crystal; case; functional; remark; result
thermal CoSi ALD cycle Co(iPr-DAD)2/purge/SiH3Cl/purge on Co/Si-terminated CoSi(100); doses: 10 Pa for 2 s then 100 Pa for 10 s, with 5 s purges, iPr-dad: 1,4-diisopropyl-1,4-diazabutadiene; a mean-field microkinetic model on r2SCAN+rVV10//rev-vdW-DF2 (worse than guessing on published processes); "this model missed its lab check; growth from the precursor alone may be false; the model has no sink for the precursor's carbon, so any that stays limits growth; the slab's lower magnetic state isn't used; no growth of CoSi, with solid SiC favoured; that may be false, as this functional puts deposition too far uphill"; "net Co atom uptake per ALD cycle at 300 °C 0.00 atoms/nm²; net Si atom uptake per ALD cycle at 300 °C 0.00 atoms/nm²; net Co atom uptake per ALD cycle at 400 °C 0.00 atoms/nm²; net Si atom uptake per ALD cycle at 400 °C 0.00 atoms/nm²"
thermal ALD of CoSi2 on Si-terminated CoSi2(111) from Co(EtCp)2, then SiH2I2; doses: 10 Pa for 2 s then 100 Pa for 10 s, with 5 s purges; a mean-field microkinetic model on rev-vdW-DF2 (worse than guessing on published processes); "this model missed its lab check; growth from the precursor alone may be false; the model has no sink for the precursor's carbon, so any that stays limits growth; no growth of CoSi2, with solid C favoured; that may be false, as this functional puts deposition too far uphill; not yet steady"; "net Co atom uptake per ALD cycle at 300 °C 0.011 atoms/nm²; net Si atom uptake per ALD cycle at 300 °C 0.022 atoms/nm²"